Calculated properties

Within rVV10, C<sub>7</sub>H<sub>3</sub>F<sub>2</sub>Bi (P2<sub>1</sub>/m) is found to have a volume of 13.4 Å³ per atom.
Within mBEEF, SrPd<sub>2</sub>AsP<sub>3</sub> (Imm2) (under biaxial strain of -1.6% in the (010) plane) is found to have a volume of 19.6 Å³ per atom.